Computed values

- BiAsSeTe2 [R-3m], on the lattice of BiSbSeTe2: HSE06 computed band gap 0.53 eV